Relaxed structures from a DFT study of interstitial Li at the In core of the perfect 60° dislocation in InP (F-43m)

They can include metastable forms and reference structures, such as a clean host or a free molecule. Learned potentials proposed many of the starting structures, and made any amorphous part.

The defect in the dipole's cell (In288LiP288, charge -2), relaxed in r2SCAN:
577
Lattice="19.6787 -20.5315 -0.9592 23.5939 20.5315 0.4259 0 0 16.707" pbc="T T T"
P 25.721 -0.467 -0.321
P 23.924 -3.839 -0.059
In 19.045 -2.973 -0.064
In 26.34 -2.984 -0.055
P 16.704 -3.882 0.042
P 21.706 -7.251 0.125
P 29.088 -7.171 0.137
In 24.113 -6.399 0.092
P 31.571 -3.538 0.086
P 21.509 -17.526 0.207
In 23.967 -16.65 0.202
P 24.132 -14.083 0.223
In 26.58 -13.246 0.229
P 26.639 -10.659 0.192
In 21.771 -9.812 0.2
In 29.075 -9.783 0.217
In 16.9 -6.421 0.208
In 31.514 -6.187 0.19
P 11.422 -0.63 0.248
In 16.782 -16.684 0.261
P 16.938 -14.127 0.334
In 19.332 -13.24 0.26
P 19.371 -10.683 0.261
In 14.612 -9.855 0.396
P 14.544 -7.324 0.408
In 34.197 -2.849 0.395
P 12.234 -10.724 0.534
In 12.059 -3.083 0.455
In 9.823 -6.615 0.643
P 42.15 -0.461 0.568
P 34.928 -0.356 0.572
In 37.412 0.437 0.565
P 7.408 -7.33 0.77
P 9.8 -4.127 0.803
P 37.98 2.955 0.757
In 5.357 -2.926 0.932
In 33.443 4.03 0.894
In 35.842 7.286 0.883
P 33.427 6.544 1.001
P 6.047 -0.443 1.14
In 1.322 0.472 1.099
P 31.076 3.143 1.085
In 31.014 10.685 1.113
In 8.576 0.391 1.165
P 9.211 2.906 1.194
In 28.64 7.377 1.224
P 28.609 9.898 1.231
In 11.793 3.615 1.28
P 11.77 6.263 1.257
P 26.294 6.442 1.329
In 14.184 7.222 1.324
P 14.203 9.837 1.258
P 21.48 9.818 1.347
In 16.639 10.685 1.324
In 23.876 10.701 1.317
P 16.723 13.267 1.317
P 23.948 13.257 1.347
In 26.34 14.162 1.304
In 26.424 3.897 1.398
P 19.108 6.393 1.39
In 21.511 7.257 1.383
In 19.168 14.103 1.361
P 19.404 16.663 1.42
P 26.545 16.709 1.393
In 21.858 17.552 1.429
P 14.919 -0.555 1.475
P 16.851 2.959 1.451
P 24.088 2.968 1.495
In 19.257 3.828 1.485
In 17.258 0.408 1.639
P 22.15 -0.458 1.737
P 29.316 -0.395 1.743
In 24.513 0.436 1.742
P 20.274 -3.846 2.044
In 22.657 -2.984 2.006
P 27.673 -3.788 2.072
In 15.495 -3.005 2.112
In 30.124 -2.878 2.121
P 25.37 -7.234 2.193
In 20.482 -6.397 2.207
In 27.795 -6.364 2.209
In 31.438 0.833 2.179
P 17.922 -17.565 2.34
In 20.341 -16.656 2.299
P 20.515 -14.097 2.343
In 22.933 -13.226 2.312
P 22.985 -10.66 2.29
P 30.274 -10.71 2.318
In 25.409 -9.808 2.273
P 18.103 -7.275 2.297
P 32.725 -7.145 2.302
In 15.793 -13.238 2.434
In 18.181 -9.822 2.353
In 35.199 -6.372 2.441
P 15.799 -10.698 2.474
In 13.355 -6.484 2.51
P 13.217 -3.963 2.521
P 35.398 -3.797 2.479
In 11.041 -9.918 2.64
In 37.91 -2.983 2.551
P 38.561 -0.473 2.64
P 11.009 -7.409 2.712
In 41.012 0.434 2.652
In 34.122 0.679 2.782
In 6.283 -6.437 2.877
In 8.774 -3.169 2.921
In 36.932 3.916 2.862
P 6.373 -3.902 3.001
P 34.535 3.174 2.999
P 37.002 6.445 2.962
In 32.255 7.356 3.109
P 2.462 -0.422 3.178
In 4.926 0.471 3.221
P 5.476 3.002 3.247
In 29.911 4.013 3.217
P 32.212 9.872 3.181
P 9.527 -0.729 3.287
In 7.987 3.805 3.277
P 8.101 6.391 3.281
P 29.866 6.53 3.269
In 10.567 7.2 3.332
In 27.436 10.739 3.331
In 13.002 10.764 3.331
In 13.554 0.26 3.438
P 13.134 2.843 3.392
P 15.445 6.374 3.43
In 25.101 7.291 3.422
P 17.856 9.814 3.418
P 25.059 9.841 3.402
In 20.275 10.672 3.435
P 20.361 13.236 3.446
P 27.476 13.275 3.381
In 22.775 14.121 3.441
P 27.626 3.008 3.48
In 15.548 3.787 3.507
P 22.724 6.402 3.476
In 17.867 7.239 3.467
P 23.013 16.676 3.509
In 25.431 17.598 3.491
P 20.507 2.971 3.594
In 22.887 3.847 3.573
P 18.534 -0.455 3.77
In 20.906 0.428 3.79
In 28.081 0.496 3.812
P 25.755 -0.465 3.857
P 23.924 -3.841 4.119
In 19.045 -2.972 4.113
In 26.34 -2.986 4.129
P 16.705 -3.881 4.219
P 21.706 -7.251 4.302
P 29.087 -7.176 4.316
In 24.113 -6.4 4.27
P 31.577 -3.552 4.273
P 21.513 -17.523 4.38
In 16.793 -16.679 4.441
In 23.97 -16.649 4.377
P 24.133 -14.082 4.399
In 19.336 -13.238 4.438
In 26.581 -13.247 4.405
P 19.372 -10.681 4.438
P 26.639 -10.661 4.369
In 21.771 -9.811 4.377
In 29.075 -9.788 4.394
In 16.9 -6.419 4.385
In 31.518 -6.204 4.371
P 11.42 -0.633 4.426
P 16.942 -14.124 4.512
In 14.613 -9.853 4.575
P 14.544 -7.322 4.586
In 12.058 -3.086 4.631
In 34.214 -2.89 4.567
P 12.235 -10.72 4.713
P 42.17 -0.462 4.721
In 9.821 -6.619 4.819
P 35.064 -0.425 4.822
In 37.521 0.433 4.764
P 7.406 -7.336 4.945
P 37.99 2.964 4.943
P 9.799 -4.13 4.979
In 5.356 -2.926 5.108
In 33.425 4.043 5.129
In 35.844 7.293 5.068
P 33.429 6.556 5.187
P 6.042 -0.442 5.318
In 8.572 0.391 5.342
In 1.336 0.474 5.264
P 31.074 3.156 5.31
In 31.011 10.677 5.286
P 9.209 2.905 5.371
P 11.768 6.262 5.434
In 28.66 7.335 5.374
P 14.202 9.835 5.435
P 28.615 9.865 5.394
In 11.791 3.615 5.457
P 26.304 6.423 5.499
In 14.182 7.22 5.501
P 21.478 9.819 5.525
In 16.639 10.678 5.499
In 23.875 10.702 5.495
P 16.724 13.259 5.49
P 23.946 13.258 5.524
In 19.168 14.101 5.535
In 26.338 14.163 5.48
P 16.851 2.959 5.628
In 26.453 3.875 5.577
P 19.107 6.394 5.567
In 21.51 7.257 5.561
P 19.409 16.661 5.592
P 26.543 16.711 5.57
In 21.863 17.554 5.604
P 14.919 -0.554 5.652
P 24.105 2.965 5.668
In 19.258 3.829 5.663
In 17.258 0.409 5.816
P 22.154 -0.458 5.909
P 29.326 -0.409 5.942
In 24.522 0.431 5.912
P 20.274 -3.846 6.221
In 22.658 -2.984 6.184
In 31.472 0.808 6.245
P 27.673 -3.793 6.252
In 15.496 -3.004 6.289
In 30.124 -2.884 6.307
P 25.369 -7.236 6.37
In 20.481 -6.397 6.384
In 27.794 -6.367 6.389
P 17.938 -17.559 6.518
In 20.353 -16.653 6.476
P 20.52 -14.094 6.52
In 22.936 -13.225 6.489
P 22.986 -10.66 6.467
P 30.272 -10.714 6.497
In 18.181 -9.822 6.53
In 25.409 -9.809 6.451
P 18.103 -7.275 6.473
P 32.724 -7.152 6.485
In 15.793 -13.239 6.613
In 35.201 -6.391 6.617
P 15.799 -10.699 6.651
In 13.356 -6.482 6.688
P 13.217 -3.962 6.698
P 35.407 -3.822 6.654
In 37.919 -2.995 6.729
In 11.041 -9.915 6.819
P 38.66 -0.503 6.812
In 41.08 0.436 6.823
P 11.01 -7.406 6.89
In 34.124 0.655 6.96
In 6.282 -6.439 7.051
In 8.774 -3.17 7.096
In 36.925 3.912 7.051
P 37.002 6.443 7.142
P 6.372 -3.903 7.177
P 34.534 3.157 7.203
In 32.247 7.365 7.294
P 2.453 -0.417 7.358
In 4.92 0.471 7.4
P 5.475 3.002 7.425
In 29.932 4.024 7.444
P 32.211 9.881 7.359
P 9.525 -0.728 7.463
In 7.986 3.804 7.454
P 8.1 6.39 7.459
P 29.859 6.542 7.452
In 10.566 7.198 7.51
In 27.441 10.728 7.492
In 13 10.759 7.51
In 13.554 0.262 7.615
P 13.134 2.844 7.569
P 15.444 6.376 7.607
P 22.729 6.4 7.65
In 17.867 7.241 7.645
In 25.11 7.282 7.591
P 17.855 9.816 7.597
P 25.062 9.835 7.573
In 20.274 10.675 7.612
P 20.358 13.24 7.625
P 27.477 13.267 7.551
In 22.773 14.124 7.619
P 27.644 2.999 7.663
In 15.548 3.788 7.684
In 22.897 3.843 7.745
P 23.01 16.68 7.688
In 25.429 17.602 7.669
P 20.513 2.972 7.768
P 18.537 -0.454 7.945
P 25.748 -0.466 8.029
In 20.911 0.429 7.963
In 28.083 0.479 8.01
P 23.924 -3.842 8.296
In 19.046 -2.971 8.29
In 26.34 -2.984 8.31
In 24.112 -6.4 8.447
P 16.705 -3.88 8.395
P 26.638 -10.662 8.546
P 21.705 -7.252 8.479
P 29.086 -7.177 8.495
P 31.579 -3.55 8.454
P 21.515 -17.524 8.561
In 16.802 -16.677 8.619
In 23.971 -16.65 8.556
P 24.134 -14.083 8.577
In 19.339 -13.237 8.615
In 26.581 -13.248 8.583
P 19.372 -10.681 8.615
In 21.772 -9.811 8.554
In 29.074 -9.787 8.573
In 16.901 -6.418 8.562
In 31.515 -6.199 8.552
P 11.419 -0.631 8.601
P 16.946 -14.122 8.689
In 34.222 -2.903 8.737
In 14.614 -9.852 8.752
P 14.546 -7.321 8.763
In 12.058 -3.083 8.808
P 12.236 -10.719 8.89
P 35.199 -0.483 8.915
P 42.166 -0.459 8.926
In 37.609 0.424 8.911
In 9.822 -6.616 8.996
P 7.406 -7.33 9.121
P 38.005 2.961 9.118
P 9.8 -4.127 9.156
In 35.841 7.293 9.248
In 5.355 -2.926 9.284
In 33.395 4.05 9.318
P 33.426 6.564 9.367
P 6.04 -0.441 9.495
In 8.57 0.391 9.518
In 1.334 0.474 9.455
P 9.209 2.905 9.548
In 28.653 7.354 9.549
In 31.01 10.684 9.464
P 31.045 3.189 9.554
In 11.791 3.615 9.634
P 11.768 6.262 9.612
P 14.201 9.836 9.616
P 28.611 9.882 9.569
In 26.34 14.161 9.65
In 26.462 3.871 9.75
P 19.11 6.395 9.742
P 26.304 6.421 9.674
In 14.182 7.221 9.68
In 21.514 7.257 9.733
P 21.48 9.819 9.699
In 16.639 10.68 9.681
In 23.878 10.701 9.666
P 16.721 13.261 9.676
P 23.946 13.258 9.698
In 19.166 14.101 9.717
P 26.543 16.71 9.745
P 14.92 -0.553 9.827
P 16.853 2.96 9.803
P 24.108 2.967 9.844
In 19.26 3.829 9.836
P 19.408 16.662 9.778
In 21.861 17.557 9.785
In 17.259 0.41 9.99
P 22.155 -0.457 10.085
P 29.303 -0.396 10.138
In 24.523 0.431 10.086
In 31.552 0.713 10.072
P 20.274 -3.846 10.398
P 27.672 -3.792 10.43
In 22.658 -2.984 10.359
P 25.368 -7.237 10.547
In 15.497 -3.003 10.465
In 30.117 -2.853 10.479
P 22.985 -10.661 10.644
In 25.408 -9.809 10.628
P 18.103 -7.276 10.65
In 20.481 -6.397 10.561
In 27.791 -6.363 10.566
P 17.935 -17.563 10.699
In 20.35 -16.655 10.656
P 20.518 -14.096 10.699
In 22.935 -13.226 10.666
P 30.273 -10.71 10.675
In 18.179 -9.824 10.707
P 32.721 -7.143 10.668
In 15.789 -13.245 10.788
P 15.798 -10.703 10.827
In 35.197 -6.378 10.803
P 35.398 -3.808 10.846
In 13.357 -6.48 10.864
P 13.218 -3.959 10.875
In 37.909 -2.984 10.907
In 11.044 -9.911 10.995
P 38.615 -0.488 11.036
In 41.046 0.433 11.026
In 34.168 0.613 10.973
P 11.011 -7.402 11.067
In 6.283 -6.435 11.228
In 36.908 3.892 11.223
In 8.774 -3.167 11.273
P 37 6.428 11.314
P 6.373 -3.9 11.353
P 34.519 3.125 11.364
P 2.455 -0.421 11.543
In 32.239 7.375 11.469
P 32.213 9.891 11.537
P 9.526 -0.726 11.639
In 4.92 0.47 11.58
P 5.475 3.002 11.604
In 7.986 3.805 11.632
P 8.101 6.391 11.636
P 29.844 6.587 11.637
P 13.135 2.845 11.745
In 29.917 4.072 11.651
In 10.566 7.201 11.688
P 25.061 9.839 11.748
In 27.437 10.739 11.667
In 12.999 10.767 11.69
P 27.476 13.276 11.727
In 13.556 0.263 11.791
P 27.64 3.011 11.849
P 15.446 6.376 11.784
P 22.729 6.401 11.825
In 17.869 7.241 11.821
In 25.108 7.287 11.761
P 17.857 9.816 11.775
In 20.277 10.674 11.788
P 20.36 13.239 11.803
In 22.775 14.123 11.795
In 25.429 17.598 11.846
P 20.51 2.972 11.943
In 15.55 3.788 11.86
In 22.891 3.845 11.914
P 23.01 16.679 11.867
P 18.535 -0.454 12.121
In 20.908 0.428 12.137
P 25.741 -0.458 12.211
In 28.08 0.488 12.21
P 23.924 -3.841 12.472
In 19.046 -2.972 12.466
In 26.338 -2.974 12.482
In 24.112 -6.399 12.624
P 16.705 -3.881 12.572
P 31.573 -3.522 12.63
P 21.512 -17.526 12.74
In 23.969 -16.65 12.734
P 26.639 -10.659 12.723
In 21.77 -9.812 12.731
In 29.075 -9.781 12.75
P 21.705 -7.252 12.656
P 29.088 -7.169 12.671
In 16.901 -6.419 12.738
In 31.512 -6.173 12.731
In 16.786 -16.684 12.793
P 24.134 -14.083 12.755
In 19.333 -13.24 12.792
In 26.581 -13.246 12.76
P 19.371 -10.683 12.792
P 11.42 -0.629 12.777
P 16.94 -14.128 12.866
In 14.615 -9.853 12.927
P 14.546 -7.322 12.939
In 34.214 -2.837 12.913
In 12.059 -3.081 12.985
P 12.238 -10.72 13.065
P 42.156 -0.462 13.114
In 37.464 0.42 13.116
In 9.823 -6.612 13.173
P 35.009 -0.376 13.152
In 31.589 0.643 13.188
P 7.408 -7.324 13.299
P 9.801 -4.125 13.333
P 37.991 2.947 13.291
In 35.846 7.292 13.417
In 5.356 -2.926 13.462
In 33.414 4.044 13.495
P 33.431 6.559 13.53
In 1.326 0.472 13.636
In 31.012 10.691 13.64
P 6.043 -0.442 13.673
In 8.573 0.391 13.696
P 9.21 2.906 13.725
P 31.052 3.189 13.723
In 28.637 7.389 13.723
In 11.792 3.615 13.811
P 11.77 6.263 13.789
P 14.203 9.837 13.791
P 28.606 9.909 13.753
In 23.879 10.701 13.843
In 26.341 14.16 13.83
In 26.433 3.889 13.906
P 19.11 6.394 13.919
P 26.297 6.438 13.853
In 14.184 7.222 13.855
In 21.514 7.257 13.91
P 21.482 9.818 13.876
In 16.639 10.684 13.858
P 16.722 13.266 13.855
P 23.948 13.257 13.875
In 19.167 14.104 13.894
P 26.544 16.709 13.923
P 14.921 -0.553 14.004
P 16.853 2.96 13.98
P 24.091 2.969 14.022
In 19.259 3.829 14.012
P 19.401 16.664 13.956
In 21.856 17.554 13.963
In 17.26 0.41 14.168
P 22.142 -0.46 14.264
P 29.407 -0.284 14.336
In 24.504 0.433 14.253
In 22.655 -2.986 14.534
P 20.272 -3.848 14.574
P 27.686 -3.766 14.6
In 15.497 -3.003 14.642
In 30.118 -2.781 14.65
P 25.375 -7.227 14.723
In 20.48 -6.399 14.738
In 27.8 -6.343 14.739
In 20.342 -16.657 14.832
In 22.934 -13.225 14.842
P 22.987 -10.658 14.82
P 30.274 -10.71 14.85
In 25.411 -9.802 14.804
P 18.101 -7.278 14.827
P 32.725 -7.141 14.836
P 17.924 -17.566 14.873
P 20.516 -14.097 14.874
In 18.177 -9.826 14.884
In 15.783 -13.248 14.964
P 15.796 -10.706 15.004
In 13.358 -6.479 15.041
In 35.196 -6.361 14.976
P 35.384 -3.787 15.02
P 13.218 -3.959 15.051
In 37.898 -2.986 15.086
In 11.047 -9.908 15.169
P 11.012 -7.4 15.243
P 38.567 -0.482 15.205
In 41.011 0.433 15.199
In 33.694 0.612 15.227
In 6.283 -6.435 15.407
In 36.895 3.887 15.386
P 6.374 -3.901 15.531
In 8.775 -3.168 15.451
P 34.525 3.067 15.52
P 36.994 6.423 15.488
In 32.267 7.38 15.637
P 2.457 -0.422 15.719
P 32.216 9.894 15.712
P 9.528 -0.727 15.816
In 4.922 0.47 15.756
Li 30.905 1.423 15.754
P 5.475 3.002 15.78
In 7.986 3.805 15.809
In 29.861 4.154 15.76
P 8.101 6.391 15.813
P 29.85 6.64 15.816
P 13.136 2.844 15.922
In 10.567 7.201 15.864
In 25.103 7.292 15.943
P 25.059 9.842 15.929
In 27.435 10.742 15.858
In 13.001 10.768 15.863
P 27.476 13.278 15.91
In 13.556 0.262 15.968
P 27.614 3.049 16.022
In 15.55 3.788 16.037
P 15.447 6.375 15.96
P 22.725 6.403 16.005
In 17.869 7.24 15.998
P 17.858 9.816 15.951
In 20.277 10.674 15.965
P 20.361 13.238 15.978
In 22.776 14.12 15.972
P 23.012 16.676 16.042
In 25.43 17.597 16.022
P 20.506 2.971 16.123
In 22.884 3.847 16.096
P 18.534 -0.455 16.3
In 20.906 0.428 16.319
In 28.021 0.519 16.326
